DFT results

With r2SCAN+rVV10, we obtain for an N atom (in C5H16NSi2; bonded to H and 2 Si, and to Co of the surface) of reacted SiMe3(NHSiMe3) (split into C5H16NSi2 (on Co) and CH3 (on Co)) on bare Co(0001) (coverage 0.68 per nm²) (remark: other products may be lower) a N-H bond distance of 1.02 Å, a shortest N–Si bond length of 1.78 Å, a largest bond length d(N–Si) of 1.81 Å, an adsorbate–substrate bond distance d(N–Co) of 2.13 Å and a z − z(top heavy atom of the adsorbate-free surface) of 2.4 Å.